Task: estimate the mBJ result for CaBi2O6 (P-31m) (+1% biaxial strain in the (10-10) plane, other dimensions held).
Answer: direction-averaged hole mass mh (harmonic mean) 5.247 mₑ

Q: What does r2SCAN give for HfLaNO2 (Pmma) (pressurized to 5 GPa)?
A: The direction-averaged hole mass mh (harmonic mean) is 0.627 mₑ.

Q: What does mTASK give for C2H2BClF3N (P-1) (remark: doubtful)?
A: The direction-averaged hole mass mh (harmonic mean) is 7.447 mₑ.

Q: What does rev-vdW-DF2 give for GaGeS3 (P-31m)?
A: The direction-averaged hole mass mh (harmonic mean) is 1.027 mₑ, the Voigt–Reuss–Hill shear modulus is 17.17 GPa, the Young's modulus (Voigt–Reuss–Hill average) is 44.61 GPa, the elastic modulus C11 is 131.0 GPa and the elastic modulus C12 is 43.24 GPa.

Task: estimate the r2SCAN result for Cd2Cu2Ba2S5 (C2/m).
Answer: direction-averaged hole mass mh (harmonic mean) 0.728 mₑ, Voigt–Reuss–Hill shear modulus 23.53 GPa, Young's modulus (Voigt–Reuss–Hill average) 60.92 GPa, Voigt-Reuss-Hill Poisson ratio ν_VRH 0.295 and longitudinal sound velocity vl (polycrystalline) 3.969 km/s

Q: What does PBEsol give for Be3Ba3As2PH3 (R3) (+2.4% equibiaxial strain in (10-10), other strain components zero) (remark: doubtful: two programs disagree under PBEsol)?
A: The direction-averaged hole mass mh (harmonic mean) is 0.940 mₑ and the strain energy is 7.977 meV atom⁻¹.

Q: What does r2SCAN+D4 give for InSH (Pm) (uniaxially strained by -2% along [001])?
A: The direction-averaged hole mass mh (harmonic mean) is 2.479 mₑ.

Q: What does HSEsol give for ZnNaAsO4 (I-4) (remark: doubtful)?
A: The direction-averaged hole mass mh (harmonic mean) is 3.074 mₑ.

Task: estimate the PBEsol result for NbTa3O10 (Cm) ((001)-plane biaxial strain: +0.8%) (remark: doubtful).
Answer: direction-averaged hole mass mh (harmonic mean) 2.197 mₑ

Q: What does LDA give for C4H4FN3O (P21/c)?
A: The direction-averaged hole mass mh (harmonic mean) is 3.106 mₑ.

Q: What does rVV10 give for α-oxygen (O) ((100)-plane biaxial strain: -3%) (remark: doubtful)?
A: The direction-averaged hole mass mh (harmonic mean) is 4.405 mₑ.

Task: estimate the r2SCAN result for BiCl5 (P63/mmc) (remark: doubtful).
Answer: direction-averaged hole mass mh (harmonic mean) 4.401 mₑ

Task: estimate the optB88-vdW result for Ti4Pb2O9F2 (C2/m) ((010)-plane biaxial strain: +1%).
Answer: direction-averaged hole mass mh (harmonic mean) 2.623 mₑ

Task: estimate the HLE17 result for GaAl4PAs4 (R3m) (on the lattice of InAl4PAs4).
Answer: direction-averaged hole mass mh (harmonic mean) 0.250 mₑ

Task: estimate the PBEsol result for TaRb3SeTe3 (Cm) (Cm ordering, 47% unlike pairs).
Answer: direction-averaged hole mass mh (harmonic mean) 0.976 mₑ

Q: What does PBEsol give for CdMg4Se2Te3 (R3m)?
A: The direction-averaged hole mass mh (harmonic mean) is 0.430 mₑ.

Task: estimate the PBEsol result for BaLa2O4 (Cmcm) (-0.75% uniaxial strain along [100]).
Answer: direction-averaged hole mass mh (harmonic mean) 1.723 mₑ, strain energy 0.549 meV atom⁻¹ and uniaxial stress σ (positive in tension) -1.199 GPa

Q: What does r2SCAN give for monoclinic GaTe (C2/m)?
A: The direction-averaged hole mass mh (harmonic mean) is 0.374 mₑ.
Experiment gives it a hole mass of 1.34 m_e (monoclinic).

Task: estimate the r2SCAN result for gamma-Mg2GeO4 (pressurized to 2.5 GPa) (remark: doubtful).
Answer: direction-averaged hole mass mh (harmonic mean) 0.952 mₑ

Task: estimate the PBEsol result for PbHfO3 (P4mm).
Answer: direction-averaged hole mass mh (harmonic mean) 0.554 mₑ

Task: estimate the r2SCAN+D4+SOC result for Rb2SrCdAs2 (P-4m2).
Answer: direction-averaged hole mass mh (harmonic mean) 0.894 mₑ

Task: estimate the r2SCAN+D3(BJ) result for Ga4Se3S (P63mc).
Answer: direction-averaged hole mass mh (harmonic mean) 0.359 mₑ

Task: estimate the HSE06 result for Na2SiMoN4 (I-4) (+1.5% biaxial strain in the (001) plane) (remark: doubtful).
Answer: direction-averaged hole mass mh (harmonic mean) 1.665 mₑ

Q: What does r2SCAN give for beta-CuCNS (P63mc)?
A: The direction-averaged hole mass mh (harmonic mean) is 0.790 mₑ.

Task: estimate the r2SCAN result for CsIBr2 (P63/mmc).
Answer: direction-averaged hole mass mh (harmonic mean) 2.038 mₑ, elastic modulus C11 8.38 GPa, elastic modulus C12 5.66 GPa, elastic modulus C13 5.72 GPa and elastic modulus C33 9.28 GPa

Task: estimate the TASK result for PbCO3 (Pmmn) (same cell size and shape as BaCO3) (remark: doubtful).
Answer: direction-averaged hole mass mh (harmonic mean) 2.916 mₑ

Q: What does r2SCAN give for cyclohexasulfur (S) ((0001)-plane biaxial strain: +0.75%)?
A: The direction-averaged hole mass mh (harmonic mean) is 2.850 mₑ.

Q: What does r2SCAN give for Mg2K3F7 (I4/mmm) ((001)-plane biaxial strain: -2%)?
A: The direction-averaged hole mass mh (harmonic mean) is 3.446 mₑ, the strain energy is 5.938 meV atom⁻¹ and the mean in-plane stress σ∥ (positive = tensile) is -3.171 GPa.

Task: estimate the PBEsol+D3(BJ) result for RbCdCO3F (P-6m2) (remark: doubtful).
Answer: direction-averaged hole mass mh (harmonic mean) 6.053 mₑ

Task: estimate the PBEsol result for TiGe2SiO8 (Cmmm).
Answer: direction-averaged hole mass mh (harmonic mean) 1.536 mₑ

Q: What does r2SCAN give for Sr2Ta2O7 (Cmc21) (-1.5% uniaxial strain along [010]) (remark: doubtful)?
A: The direction-averaged hole mass mh (harmonic mean) is 2.307 mₑ.

Task: estimate the mTASK result for MnMgF6 (P312) (remark: doubtful).
Answer: direction-averaged hole mass mh (harmonic mean) 5.019 mₑ